Simulation summary

rev-vdW-DF2 run on (CH3)2NNH2 on the (111) surface of iridium finished: shortest interfacial N–Ir bond, adsorbate N to surface Ir = 2.13 angstrom, carbon–nitrogen bond length in the adsorbate = 1.48 angstrom, length of the N–N bond in the adsorbed state = 1.51 angstrom
r2SCAN on HSE06 geometries run on beta-trisilicon tetranitride [P6_3/m, hexagonal], S at the N position, net charge -2, electron spin 1/2, host N site with 3 bonds to Si averaging 1.74 Å, symmetry close to C1 (remark: this charge is never the stable one) finished: total spin population on the N atoms = 0.23 electrons, total spin population on the S atoms = 0.14 electrons, total spin population on the Si atoms = 0.63 electrons
HSE06 on r2SCAN geometries run on low-density a-InGaZnO4 (ρ = 4.75 g/cm³), Ga atom (bonded to 4 O at 1.82 to 1.85 Å), defect-free quenched configuration #6 (remark: such values missed their lab check; a learned potential made the glass) finished: nuclear quadrupole coupling constant C_Q of ⁷¹Ga = 10.4 MHz
RPBE-D3//r2SCAN+rVV10 run on tricarbonyl(2,3-dimethylbutadiene)ruthenium adsorbed on hydroxylated α-Al2O3(0001), with 15.3 bridging OH per nm², 0.73 intact molecules per nm² (remark: not checked against measurements) finished: adsorption energy (negative if bound) = -0.77 eV
ωB97M-V//ωB97X-D3(BJ) run on gas-phase dissociation GaMe2(OPh) → GaMe2 + OPh (remark: not checked against measurements) finished: bond strength (BDE, 0 K) = 3.46 eV
PBE0-D3(BJ)//ωB97X-D3(BJ) run on dissociative electron capture by gaseous TeH(CF3) to form the TeH⁻ anion and neutral CF3 (remark: not checked against measurements) finished: thermodynamic threshold energy at 0 K = 0.09 eV
ωB97M-V//ωB97X-D3(BJ) run on gas-phase dissociation Ir(hfac)(CO) → Ir(hfac) + CO, hfac: hexafluoroacetylacetonato (remark: not checked against measurements) finished: bond strength (BDE, 0 K) = 2.80 eV
RPBE run on θ-copper dialuminide [I4/mcm, tetragonal], Au at the Cu position (remark: not checked against measurements) finished: minimum principal component of the elastic dipole tensor (positive = expansive) = 4.6 eV, middle principal value of the elastic dipole tensor P_ij (positive = expands the crystal) = 4.6 eV, elastic dipole tensor, max. principal value (> 0 for expansion) = 6.6 eV
r2SCAN+rVV10//rev-vdW-DF2 run on Al(Me-amd)Cl2 adsorbed on Al-terminated RuAl(100), Me-amd: N,N'-dimethylacetamidinate (remark: the same calculation in rev-vdW-DF2 missed its lab check) finished: adsorption energy E_ads (negative = bound) = -2.46 eV, formation energy referenced to solid Al and gas-phase CH4, NH3, HCl and H2 = -1.07 eV
optB88-vdW//rev-vdW-DF2 run on RuO3(OH)* dissociation to RuO4* + H* over the Ru/Si-terminated CsCl-type RuSi(110) slab (remark: this method puts whole depositions too far uphill) finished: reaction energy for separately adsorbed reactants and products = 0.45 eV
PBE0-D4//rev-vdW-DF2 run on solid C6H18Ge2S (SMILES [CH3][Ge]([CH3])([CH3])[S][Ge]([CH3])([CH3])[CH3]), molecular crystal, space group C2/c, Z = 2 in the primitive cell, hypothetical structure based on the Si analogue (remark: the same calculation in rev-vdW-DF2 missed its lab check on differences between like compounds) finished: electronic energy change on sublimation (no vibrational terms) = 77.7 kJ mol⁻¹, enthalpy of sublimation at 298 K = 72.9 kJ mol⁻¹, dispersion component (D4) of the static energy of sublimation = 83.2 kJ mol⁻¹
r2SCAN+rVV10 run on a single Cu adatom on Cu(111) with Ga in a quarter of its top layer (remark: the added element's arrangement is assumed) finished: distance to the closest Cu atom at the transition state for the easiest surface hop = 2.27 angstrom, z_TS − z_top(clean) for the lowest-barrier hop = 1.64 angstrom, Bader charge at the saddle point of the lowest-barrier hop = 0.02 e, absolute Hirshfeld spin moment of the adatom at the saddle point of the easiest hop = 0.00 Bohr magnetons